Calculated properties

At the DFT (PBEsol) level, trigonal ordered Mg0.5Zn0.5O [P3m1, #156] shows a lattice constant a of 3.265 Å, a cell length c of 15.42 Å, a calculated density of 4.259 g/cm³ and a mean distance to the closest neighbouring atom of 1.973 Å.
According to PBE+D3(BJ), trigonal In2Ga2Se3Te [P3m1, #156] (remark: without LO-TO splitting) has an ω_max(Γ) of 257 cm^-1.
At the SevenNet-l3i5 (machine-learned potential) level, rhombohedral Li3SbTe3S [R3m, #160] shows a V/N of 34.6 Å^3/atom.
At the DFT-LDA level, tetragonal Sr2TiMoO6 [I4/m, #87] shows a V/N of 11.7 Å^3/atom.
According to mBJ, hexagonal Sc2GaAlO6 [P-6m2, #187] has a computed direct band gap of 5.437 eV.
According to DFT (PBEsol), tetragonal VCoB2 [I-4m2, #119] (under 5 GPa) has a volume change of -1.595 %.
At the r2SCAN meta-GGA level, tetragonal MnFeSb [P4/nmm, #129] shows an electronic density of states near the Fermi level (within about 0.4 eV) of 0.809 states/eV per atom and a maximum local spin moment of 3.410 μ_B.
At the r2SCAN meta-GGA level, monoclinic Rb4ZnHgCl8 [Pm, #6] (at the lattice parameters of Cs4ZnHgCl8) (remark: doubtful) shows a directionally averaged hole effective mass (harmonic mean) of 1.482 m_e.
At the SevenNet-l3i5 (machine-learned potential) level, orthorhombic Sr2SnTiO6 [Pmm2, #25] shows a V/N of 13.2 Å^3/atom.
At the revPBE level, monoclinic HfZr2TiSi4 [Pm, #6] shows an electronic density of states near the Fermi level (within about 0.2 eV) of 0.280 states/eV per atom.
At the DFT (PBE) level, orthorhombic ZrSi2O6 [C222, #21] shows a d_max from O to its first coordination shell of 1.633 Å.
According to PBE+D3(BJ), cubic ordered BeSe0.75S0.25 [P-43m, #215] has a computed energy gap of 2.60 eV.